When MoO(C2H5)Cl3(ads) → MoOCl3(ads) + C2H5(ads) on Mo(110) is calculated with RPBE//rev-vdW-DF2 (remark: only an estimate, as no saddle converged), the activation barrier from the adsorbed reactant is 0.69 eV.